At the GGA-PBEsol level, H12CrP4Cl2I (space group C2/m) shows a mean distance from the P site to its 3 nearest neighbours of 1.432 Å.
At the GGA-PBE level, Si5GeP8 (space group Pm) shows a mean distance from the P site to its 3 nearest neighbours of 2.283 Å.